According to DFT-LDA, the (110) face of NaCl-type silver monoiodide (film 12.7 angstroms in thickness) has a conduction band minimum below the vacuum level of 4.39 eV.
According to GGA-PBE, the (10-10) surface of Na2LiGa3S3Se3 [P31m] (5.6 Å film) (remark: doubtful: the cells may differ in a second way, such as a distortion that only some of them made, so their differences needn't come from the stated change) has a conduction band minimum below the vacuum level of 3.21 eV.
At the MS2 level, a sheet of Hf3S4Se2 shows a conduction band minimum below the vacuum level of 5.05 eV.
At the GGA-PBEsol level, the (100) face of Zn3S2Se [Imm2] (film 9.6 angstroms in thickness) shows a conduction band minimum below the vacuum level of 3.71 eV.
At the GGA-PBEsol level, the (001) face of indium monochloride [Cmcm] (film 6.8 angstroms in thickness) shows a conduction band minimum below the vacuum level of 3.24 eV.
At the HSE06@PBE level, the (11-20) face of AlGa2As3 [P3m1] (film 6.0 angstroms in thickness) shows a conduction band minimum below the vacuum level of 4.61 eV.
At the GGA-PBEsol level, the (110) surface of GaVS4 [Cmcm] (11.3 Å film) shows a conduction band minimum below the vacuum level of 3.82 eV.
At the revPBE level, the (10-10) surface of lonsdaleite (C) [P63/mmc] (4.4 Å film, hydrogen-capped) shows a conduction band minimum below the vacuum level of 0.99 eV.
At the HSE06@PBE level, the (11-20) surface of AlB2P2Sb [P3m1] (7.2 Å film) shows a conduction band minimum below the vacuum level of 4.23 eV.
At the GGA-PBEsol level, the (11-20) face of AlGa2N3 [P3m1] (film 9.5 angstroms in thickness) shows a conduction band minimum below the vacuum level of 3.88 eV.
At the DFT-LDA level, a sheet of Re3Se4Cl [P-1] (2 layers) shows a conduction band minimum below the vacuum level of 5.42 eV.
At the GGA-PBEsol level, the (11-20) face of Zn4CdS4Se [R3m] (film 3.9 angstroms in thickness) shows a conduction band minimum below the vacuum level of 3.31 eV.